crystal & symmetry & case & theory & result \\
\hline
W$_{6}$Ge & C2/m & spin polarization neglected & r2SCAN meta-GGA & formation energy 0.10 eV per atom \\
Zr$_{4}$V$_{3}$CrAs$_{4}$ (10-1) & Pm & - & DFT (PBEsol) & surface energy 2.05 J/m² \\
Al$_{2}$Mo$_{3}$N$_{6}$ & P6$_{3}$/mcm & - & r2SCAN meta-GGA & formation energy -0.97 eV per atom \\
LiCuMgSiS$_{4}$ & I-4 & - & HSE06 hybrid DFT & calculated band gap 3.71 eV \\
Ba$_{8}$Se$_{5}$S$_{2}$ & I4/mmm & - & r²SCANh & volume 38.0 Å³ per atom \\
Mo2CoAs3 & Immm & - & r²SCAN+rVV10 & formation energy -0.15 eV per atom \\
ScRh$_{2}$ & Fd-3m & - & r2SCAN meta-GGA & magnetic moment 0.00 μB per atom \\
Cr4GaC2As & P63/mmc & - & r2SCAN meta-GGA & density 6.51 g/cm³; energy above competing phases 72 meV/atom; cohesive energy 4.44 eV/atom; states at Fermi level 0.39 per eV per atom \\